Simulation summary

bare m-ZrO2(-111) surface, surface Zr atom (bonded to 6 O, and to N of the adsorbate; 1.3 Å below the adsorbate-free surface's top heavy atom) beside intact adsorbed NMe3, coverage 0.75 per nm² by r2SCAN ΔSCF on r2SCAN+rVV10 geometries (remark: its lab check passed, but had no case like this; less sure for a transition metal in a compound) => Zr 3d5/2 relative binding energy (substrate line set to zero) -0.01 eV, initial-state contribution to the Zr 3d5/2 core-level shift relative to the substrate peak -0.02 eV, final-state (screening) contribution to the Zr 3d5/2 binding energy shift from the substrate line 0.01 eV